Computed values

ZnCuAgGeSe$_4$ (#82) was studied in the study of doping limits (r2SCAN+rVV10, against HSE06's band edges), where its n-type doping limit below the conduction band minimum equals 0.34 eV and its Fermi-level limit for hole doping, measured upward from the top of the valence band equals 0.38 eV.